First-principles data

Formula & System & Method & Electron affinity χ [eV] \\
\hline
(001) diamond-cubic Ge surface & slab thickness 8.6 Å, H-passivated & DFT-HSE06 & 3.41 \\